First-principles data

Q: What does r²SCAN give for Sc-site Ti (Ti<sub>Sc</sub>) in Sc<sub>4</sub>Ru<sub>3</sub>In [P4/mmm, no. 123] (1 out of 16)?
A: The lattice parameter a is 4.570 angstrom, the unit-cell edge length c is 6.711 angstrom, the ⟨d<sub>NN</sub>⟩ (dopant site, 13-fold coordination) is 2.928 angstrom and the volumetric strain based on volume per atom is -0.743 %.

Q: What does r²SCAN give for CoPt6Sn [P4/mmm]?
A: The lattice parameter a is 3.950 angstrom and the unit-cell edge length c is 7.914 angstrom.